First-principles data

At the r²SCAN+rVV10 level, AsI₃ (space group R3̄, #148) (at 300 K) shows a cubic-to-harmonic force ratio in percent at classical thermal displacements of 21, a four-phonon scattering as a percentage of all scattering of heat-carrying phonons of 16 and a coherences' conductivity κC as a percentage of total lattice thermal conductivity of 15.